DFT results

amorphous Si53Al47 oxynitride with 25% N by r²SCAN+rVV10 (remark: a learned potential made the glass) -> harmonic specific heat at 100 K 0.222 J g⁻¹ K⁻¹, harmonic specific heat at 150 K 0.383 J g⁻¹ K⁻¹, harmonic specific heat at 200 K 0.526 J g⁻¹ K⁻¹, harmonic specific heat at 250 K 0.646 J g⁻¹ K⁻¹, harmonic specific heat at 300 K 0.745 J g⁻¹ K⁻¹, harmonic specific heat at 400 K 0.891 J g⁻¹ K⁻¹